Simulation summary

formula & space group & case & method & longest distance from Re to its first shell of neighbours [Å] & strain normal to the (010) plane [%] \\
\hline
ReRh₂ & Cmcm & (010) plane strained biaxially by -1% & DFT-r2SCAN & 2.733 & 0.703 \\